{"formula": "ordered Si₀.₅Ge₀.₁₂₅Sn₀.₃₇₅", "sg": "Amm2, orthorhombic", "case": "neutral point defect V_Si (site 1 of 3), 32-site supercell, all Δμ = 0 relative to the elemental phases", "xc": "DFT-LDA", "remark": "doubtful: it includes the strain energy of another functional's geometry", "defect formation enthalpy ΔH_f [eV]": 1.45}
{"formula": "Hf₅Fe₂Au", "sg": "I4/mcm, tetragonal", "case": "neutral point defect V_Fe, 32-site supercell, all Δμ = 0 relative to the elemental phases", "xc": "r²SCAN", "defect formation enthalpy ΔH_f [eV]": 1.18}
{"formula": "In₇NP₆", "sg": "Imm2, orthorhombic", "case": "neutral point defect P_In (site 4 of 4), 28-site supercell, all Δμ = 0 relative to the elemental phases", "xc": "vdW-DF-C09", "remark": "doubtful: it includes the strain energy of another functional's geometry", "defect formation enthalpy ΔH_f [eV]": 1.41}
{"formula": "Pb₇S₆Se", "sg": "R3̄, rhombohedral", "case": "neutral point defect S_Pb (next to 5 S and 1 Se), 28-site supercell, all Δμ = 0 relative to the elemental phases", "xc": "r²SCAN", "remark": "doubtful", "defect formation enthalpy ΔH_f [eV]": 2.54}
{"formula": "Ga₃BN₂P₂", "sg": "P3m1, trigonal", "case": "neutral point defect V_N (next to 4 Ga), 32-site supercell, all Δμ = 0 relative to the elemental phases", "xc": "PET-MAD-S 1.6 (machine-learned potential)", "defect formation enthalpy ΔH_f [eV]": 2.70}
{"formula": "CaCoCuGe₂", "sg": "I4̄m2, tetragonal", "case": "neutral point defect Ge_Co, 25-site supercell, all Δμ = 0 relative to the elemental phases", "xc": "vdW-DF-cx", "remark": "doubtful: it includes the strain energy of another functional's geometry", "defect formation enthalpy ΔH_f [eV]": 0.40}
{"formula": "Sc₂GeSe₄", "sg": "R3m, rhombohedral", "case": "neutral point defect V_Sc (site 1 of 2), 28-site supercell, all Δμ = 0 relative to the elemental phases", "xc": "r2SCAN+D3(BJ)-ATM", "remark": "doubtful: it includes the strain energy of another functional's geometry", "defect formation enthalpy ΔH_f [eV]": 6.16}
{"formula": "MoVPt₂Se₈", "sg": "P2, monoclinic", "case": "neutral point defect v_Pt (site 1 of 2), 24-site supercell, all Δμ = 0 relative to the elemental phases", "xc": "r2SCAN+rVV10", "defect formation enthalpy ΔH_f [eV]": 2.41}
{"formula": "MgAg₈Sn₂", "sg": "P1̄, triclinic", "case": "neutral point defect V_Ag (site 1 of 4), 33-site supercell, all Δμ = 0 relative to the elemental phases", "xc": "GGA-PBEsol", "defect formation enthalpy ΔH_f [eV]": 0.61}
{"formula": "CrPt₂", "sg": "Fmmm, orthorhombic", "case": "neutral point defect Cr_Pt, supercell of 36 atoms, under chromium-rich conditions", "xc": "MACE-MPA-0 (machine-learned potential)", "defect formation enthalpy ΔH_f [eV]": 0.07}
{"formula": "Ga₂Al₂PAs₃", "sg": "Cm, monoclinic", "case": "neutral point defect V_Al (next to 2 As and 2 P), 32-site supercell, all Δμ = 0 relative to the elemental phases", "xc": "DFT-LDA", "remark": "doubtful: it includes the strain energy of another functional's geometry", "defect formation enthalpy ΔH_f [eV]": 4.43}
{"formula": "ordered Ge₀.₆Si₀.₄", "sg": "I4̄m2, tetragonal", "case": "neutral point defect Ge_Si (site 1 of 2), supercell of 30 atoms, under silicon-rich conditions", "xc": "r²SCAN", "defect formation enthalpy ΔH_f [eV]": -0.04}